Calculated properties

monoclinic Al₂S₂Te (C2/m) by DFT-r2SCAN => hole mass (harmonic mean over directions) 0.366 m_e